DFT results

When the initial uptake of (2,4-dimethylpentadienyl)(ethylcyclopentadienyl)ruthenium after the inhibitor (dimethylamino)trimethylsilane (100 Pa; a layer with a one-molecule gap in each cell wherever it stays, which leaves SiOCH with none) on bare Ru(0001) versus methylated amorphous SiO2 (a model of SiOCH), with 2.8 Si-CH3 and 1.4 OH per nm² (precursor at 10 Pa) is calculated with transition-state theory on optB88-vdW//r2SCAN+rVV10 (no better than guessing on published processes) (remark: r2SCAN+rVV10 missed its lab check on sticking probabilities; first steps on ideal surfaces, not a film's selectivity; one patch of a glass that a learned potential made; the limits are for a further step that takes 1 s or no time; the slab may have a lower form; this approach missed its lab check on selectivity; uptake on Ru(0001) may be too high; uptake on SiOCH may be too low), the lower limit of log_10[R_uptake(Ru(0001))/R_uptake(SiOCH)] at 150 °C is 7.4 and the upper end of the range of log10(rate on Ru(0001) / rate on SiOCH) for uptake at 150 °C is 8.9.